First-principles data

Within HSEsol, Ga₄B₂Sb₃P₃ (P1) (remark: doubtful: it includes the strain energy of another functional's geometry) is found to have an E_mix (ref. Ga₂BP₃ and Ga₂BSb₃, both Cc) of 91.32 meV per atom.